Formula & Space group & Case & Method & G [GPa] & Elastic modulus (E) [GPa] & experiment \\
\hline
Pb$_{2}$Bi$_{2}$Te$_{5}$ & P$\bar{3}$m1 & - & r²SCAN+rVV10 & 21 & 53 & - \\
Ti$_{3}$Mn$_{3}$BP$_{2}$ & P$\bar{6}$2m & - & DFT-r2SCAN & 128 & 296 & - \\
K2MgSnO4 & I-4 & - & DFT-r2SCAN & 21 & 55 & - \\
K2Ba2W3O12 & P1 & - & DFT-r2SCAN & 13.8 & 35.1 & - \\
L12 YAl3 & Pm-3m & - & DFT-r2SCAN & 70.5 & 165 & - \\
CsC$_{8}$P & Pnma & - & r²SCAN+rVV10 & 23 & 60 & - \\
Rh2B3 & C2/m & no spin & DFT-r2SCAN & 82 & 217 & - \\
Ca$_{2}$FeN$_{2}$ & C2/m & - & DFT-r2SCAN & 45 & 114 & - \\
ArSi$_{2}$O$_{4}$ & F$\bar{4}$3m & - & DFT-r2SCAN & 66.2 & 175 & - \\
B2 CsI & - & - & r²SCAN+rVV10 & 9.1 & 22.7 & shear modulus 7.3 GPa (CsCl type), Young's modulus 18 GPa \\
TlPO$_{4}$ & Cmcm & - & r²SCAN+rVV10 & 38 & 97 & - \\
ordered Rb$_{0.5}$K$_{0.5}$BF$_{4}$ & R$\bar{3}$m & - & DFT-r2SCAN & 7 & 20 & - \\